Calculated properties

With TASK, we obtain for As2In4NSb in R3m (-2% strain applied along the [0001] axis) an average DOS within approximately ±0.2 eV of the Fermi level of 0.095 states/eV per atom.
Calculations on Mg2MoO6Sc in C2/m with PBEsol yield an average DOS within approximately ±0.2 eV of the Fermi level of 0.292 states/eV per atom.
With r2SCAN, we obtain for CuS2SeY4 in P2/m an average DOS within approximately ±0.2 eV of the Fermi level of 0.550 states/eV per atom.
Calculations on O2SbTi3 in P-3m1 with WC yield an average DOS within approximately ±0.2 eV of the Fermi level of 0.840 states/eV per atom.
Calculations on Y2Ni2Ga3 in C2/m with r2SCAN yield an average DOS within approximately ±0.2 eV of the Fermi level of 0.683 states/eV per atom.
Calculations on BAl3PSb3 in R3m with MS2 yield an average DOS within approximately ±0.2 eV of the Fermi level of 0.077 states/eV per atom.
Calculations on Cu6Ir in R-3m (+1% strain applied along the [0001] axis) with mBEEF yield an average DOS within approximately ±0.2 eV of the Fermi level of 0.393 states/eV per atom.
With r2SCAN, we obtain for CPb6Si3 in I-4m2 (remark: doubtful) an average DOS within approximately ±0.2 eV of the Fermi level of 0.401 states/eV per atom.